Q: What does r2SCAN+rVV10 give for Ca6Bi2NS [Fm-3m]?
A: The reflectance (450 nm) is 38 %, the reflectance (550 nm) is 28 %, the reflectance (633 nm) is 21 % and the reflectance (650 nm) is 20 %.

Q: What does r2SCAN give for InHf$_4$Ge$_7$ [No. 119]?
A: The reflectance (450 nm) is 56 %, the reflectance (550 nm) is 57 %, the reflectance (633 nm) is 58 % and the reflectance (650 nm) is 58 %.